Calculated properties

r²SCAN gives a (201)-oriented surface of ScHf₄NbSi₄ (P4/m) a WF of 4.17 eV.

r²SCAN predicts that a (013)-oriented surface of NdFeRu (Imma) has a WF of 3.24 eV.

PBEsol predicts that a (101̄0)-oriented surface of Hf₅CuSn₃ (P6₃/mcm) has a WF of 4.39 eV.

r²SCAN predicts that the (010) surface of ZrAsTe (Immm) has a WF of 5.07 eV.

r²SCAN gives the (201) surface of V6NiGa (Pm-3) a WF of 4.25 eV.

r²SCAN gives a (310)-oriented surface of Ti₄MoN₄ (I4/m) a WF of 3.03 eV.

r²SCAN predicts that a (310)-oriented surface of Nb₈Mn (I4/mmm) has a WF of 3.60 eV.

r²SCAN gives the (210) surface of ReCo2 (Fd-3m) a WF of 4.50 eV.